InGaZnO4 (amorphous, quench rate = 3 K/ps), Ga atom (neighbours O at 1.90, 1.91, 1.95 and 2.04 Å; H at 1.58 Å; nearest metal Ga at 2.81 Å; 1.58 Å from the defect) at interstitial H (charge -1; as H on metal; nearest metals Ga at 1.6 Å, Zn at 2.0 Å, Zn at 2.4 Å, Ga at 3.1 Å and Zn at 3.1 Å); LAK on r2SCAN geometries (remark: such values missed their lab check; a learned potential made the glass; usually not the lowest form at this charge; the sign means little, as η is near 1); C_Q(⁷¹Ga) -27.2 MHz; quadrupolar asymmetry 0.92